formula, symmetry, functional, remark, energy of formation [eV per atom]
rhombohedral PtNi2Ge4, "R-3m, #166", MACE-MPA-0 (machine-learned potential), -, -0.30
hexagonal CrPb2, "P6222, #180", AM05, doubtful: it includes the strain energy of another functional's geometry, 0.61
trigonal Ti3CoPt2Si3, "P3m1, #156", MACE-MPA-0 (machine-learned potential), -, -0.45
Ta3SnGe5, C2, r2SCAN, -, -0.11
CaCuAs, P63/mmc, HSE06, doubtful: it includes the strain energy of another functional's geometry, -0.94
ZrPd3Te2Se6, P1, r2SCAN, -, -0.56
HgMg2S3, P3m1, RPA@r2SCAN, -, -1.26
orthorhombic VRuFePt, "Pmmm, #47", PBEsol, doubtful, -0.29